Compound  Space group  Method  Result
Sc₄NiAu₃  P4/mmm, tetragonal  r2SCAN  ρλ figure of merit along the worst transport axis 10.9 ×10⁻¹⁶ Ω m²
CrFe₅Ir₆  Immm, orthorhombic  r2SCAN  ρλ figure of merit along the worst transport axis 27.4 ×10⁻¹⁶ Ω m²
V₁₂Au₃Al  Pmmm, orthorhombic  r2SCAN  ρλ figure of merit along the worst transport axis 37.1 ×10⁻¹⁶ Ω m²
Pr₂MoC₂  P4₂/mnm, tetragonal  r2SCAN  ρλ figure of merit along the worst transport axis 79.6 ×10⁻¹⁶ Ω m²
BaCo2In9  P6/mmm  r2SCAN  ρλ figure of merit along the worst transport axis 46.7 ×10⁻¹⁶ Ω m²
Zr₈Co₂Zn  C2/m, monoclinic  r2SCAN  ρλ figure of merit along the worst transport axis 38.3 ×10⁻¹⁶ Ω m²
HfZrC  C2/m, monoclinic  r2SCAN  ρλ figure of merit along the worst transport axis 27.5 ×10⁻¹⁶ Ω m²
YCoRh2C  P4/mmm  r2SCAN  ρλ figure of merit along the worst transport axis 46.5 ×10⁻¹⁶ Ω m²
BaFeN₂  C2/c, monoclinic  r2SCAN  ρλ figure of merit along the worst transport axis 490 ×10⁻¹⁶ Ω m²
Ti₆Ni₅Ru  C2/m, monoclinic  r2SCAN  ρλ figure of merit along the worst transport axis 28.3 ×10⁻¹⁶ Ω m²
Mg6AlSn  Amm2  r2SCAN  ρλ figure of merit along the worst transport axis 14.0 ×10⁻¹⁶ Ω m²
ScHfGe₄  Amm2, orthorhombic  r2SCAN  ρλ figure of merit along the worst transport axis 38.1 ×10⁻¹⁶ Ω m²
Pa₈TiS₁₇  C2/m, monoclinic  r2SCAN  ρλ figure of merit along the worst transport axis 772 ×10⁻¹⁶ Ω m²; spin polarization P of the electric current 100 %
LaAg3Sn2  C2/m  r2SCAN  ρλ figure of merit along the worst transport axis 43.4 ×10⁻¹⁶ Ω m²
ordered Hf₀.₂₅Zr₀.₇₅Si  Pm, monoclinic  r2SCAN  ρλ figure of merit along the worst transport axis 34.5 ×10⁻¹⁶ Ω m²
BaCuMg2S4  Cmcm  r2SCAN  ρλ figure of merit along the worst transport axis 134 ×10⁻¹⁶ Ω m²
FePd₂Cu₂  C2/m, monoclinic  r2SCAN  ρλ figure of merit along the worst transport axis 12.9 ×10⁻¹⁶ Ω m²; spin polarization P of the electric current 61 %
BaPd2Zn3  Cmcm  r2SCAN  ρλ figure of merit along the worst transport axis 24.3 ×10⁻¹⁶ Ω m²
ErSi  Cmcm, orthorhombic  r2SCAN  ρλ figure of merit along the worst transport axis 52.0 ×10⁻¹⁶ Ω m²
CaLa₂SnO  P4/mmm, tetragonal  r2SCAN+rVV10  ρλ figure of merit along the worst transport axis 16.8 ×10⁻¹⁶ Ω m²; spin polarization P of the electric current -1 %
Ni₈Zn₂Sn  C2/m, monoclinic  r2SCAN  ρλ figure of merit along the worst transport axis 13.1 ×10⁻¹⁶ Ω m²; spin polarization P of the electric current 66 %
Eu₃Rh₂B₂N₃  I4/mmm, tetragonal  r2SCAN  ρλ figure of merit along the worst transport axis 40.4 ×10⁻¹⁶ Ω m²; spin polarization P of the electric current -27 %
ZnIn  P2₁/m, monoclinic  r2SCAN  ρλ figure of merit along the worst transport axis 11.8 ×10⁻¹⁶ Ω m²
mitrofanovite Pt₃Te₄  -  r2SCAN+rVV10  ρλ figure of merit along the worst transport axis 40.7 ×10⁻¹⁶ Ω m²
Sc₂Zn₁₆Al  R3m, rhombohedral  r2SCAN  ρλ figure of merit along the worst transport axis 22.3 ×10⁻¹⁶ Ω m²
La5Sb2Te2  Cmce  r2SCAN+rVV10  ρλ figure of merit along the worst transport axis 52.4 ×10⁻¹⁶ Ω m²; spin polarization P of the electric current -11 %
Zr₂Zn₃Al  Fmmm, orthorhombic  r2SCAN  ρλ figure of merit along the worst transport axis 21.2 ×10⁻¹⁶ Ω m²
Ni₃Cu  Cmmm, orthorhombic  r2SCAN  ρλ figure of merit along the worst transport axis 6.98 ×10⁻¹⁶ Ω m²; spin polarization P of the electric current 36 %
Ca₆Ag₂Al  Immm, orthorhombic  r2SCAN  ρλ figure of merit along the worst transport axis 51.1 ×10⁻¹⁶ Ω m²
La2Rh3IrGa4  P-4m2  r2SCAN  ρλ figure of merit along the worst transport axis 31.7 ×10⁻¹⁶ Ω m²
Mg₂HfAu₃  P4/mmm, tetragonal  r2SCAN  ρλ figure of merit along the worst transport axis 20.6 ×10⁻¹⁶ Ω m²
CoNi₁₅Zn₄  P4/mmm, tetragonal  r2SCAN  ρλ figure of merit along the worst transport axis 15.7 ×10⁻¹⁶ Ω m²; spin polarization P of the electric current 52 %